[DFT-PBEsol] Sn3Ni2IrLa3 (space group P31m), neutral antisite iridium on the lanthanum sublattice, 27-atom host supercell: D(E) averaged from about 0.4 eV below to about 0.4 eV above EF = 0.563 states/eV per atom
[DFT-PBEsol] Co3CuAl3 (space group Cm) (remark: doubtful): D(E) averaged from about 0.4 eV below to about 0.4 eV above EF = 0.729 states/eV per atom, electron spin polarization in an energy window around EF = -27.60 %, maximum site-projected spin moment = 1.696 Bohr magnetons
[OFR2] Y5Zr3N8 (space group R-3m), Bi substituting for Zr, 1 in 6: D(E) averaged from about 0.4 eV below to about 0.4 eV above EF = 0.189 states/eV per atom
[DFT-HSE06] Al7Ba2Ge (space group P-4m2), neutral germanium vacancy, 40-atom host supercell: D(E) averaged from about 0.4 eV below to about 0.4 eV above EF = 0.247 states/eV per atom
[mBEEF] Ga4CaSr (space group F-43m), neutral antisite strontium on the calcium sublattice, 48-atom host supercell (remark: doubtful): D(E) averaged from about 0.4 eV below to about 0.4 eV above EF = 0.523 states/eV per atom
[HSE03] AgPt8 (space group I4/mmm), neutral boron interstitial defect, 27-atom host supercell: D(E) averaged from about 0.4 eV below to about 0.4 eV above EF = 0.849 states/eV per atom
[HISS] Ag3BaTe3 (space group R-3), neutral silver vacancy, 28-atom host supercell: D(E) averaged from about 0.4 eV below to about 0.4 eV above EF = 0.595 states/eV per atom
[r²SCAN+rVV10] GaTi2N (space group P6_3/mmc), nickel substitutional on gallium, substituted fraction x = 1/8: D(E) averaged from about 0.4 eV below to about 0.4 eV above EF = 0.421 states/eV per atom
[DFT-HSE06] Sc3Y3MgSe8 (space group R-3m), neutral antisite scandium on the selenium sublattice (5-fold site), 30-atom host supercell: D(E) averaged from about 0.4 eV below to about 0.4 eV above EF = 0.362 states/eV per atom
[DFT-HSE06] Ca2Ga2Al5 (space group P4/mmm): D(E) averaged from about 0.4 eV below to about 0.4 eV above EF = 0.277 states/eV per atom
[DFT-PBEsol] V2HfSr3O9 (space group P-3m1): D(E) averaged from about 0.4 eV below to about 0.4 eV above EF = 0.267 states/eV per atom, electron spin polarization in an energy window around EF = 35.00 %, maximum site-projected spin moment = 0.665 Bohr magnetons
[DFT-PBEsol] TiNbCSn (space group P-3m1): D(E) averaged from about 0.4 eV below to about 0.4 eV above EF = 0.506 states/eV per atom
[DFT-PBEsol] Sm3InN (space group Pm-3m): D(E) averaged from about 0.4 eV below to about 0.4 eV above EF = 4.135 states/eV per atom, electron spin polarization in an energy window around EF = 83.50 %, maximum site-projected spin moment = 5.356 Bohr magnetons
[rVV10] TiZrSe4 (space group P2/m), rhenium substitutional on titanium, substituted fraction x = 1/4: D(E) averaged from about 0.4 eV below to about 0.4 eV above EF = 0.339 states/eV per atom, electron spin polarization in an energy window around EF = -2.97 %, total spin moment ms of the cell = 2.646 Bohr magnetons, maximum site-projected spin moment = 1.471 Bohr magnetons
[DFT-PBEsol] Fe7Co5Ni2 (space group P4/mmm), Al substituting for Co (site 2 of 3), 10% Al: D(E) averaged from about 0.4 eV below to about 0.4 eV above EF = 0.988 states/eV per atom, electron spin polarization in an energy window around EF = -64.35 %, total spin moment ms of the cell = 54.35 Bohr magnetons, maximum site-projected spin moment = 2.759 Bohr magnetons
[DFT (LDA)] Al9Cu2Pt4 (space group P-1), silver substitutional on copper, substituted fraction x = 1/4: D(E) averaged from about 0.4 eV below to about 0.4 eV above EF = 0.215 states/eV per atom